DFT results

Within r²SCAN+rVV10, a (0001) slab of IrPt₂Se₄ [R3̄m] is found to have a surface energy of 0.4 J m⁻².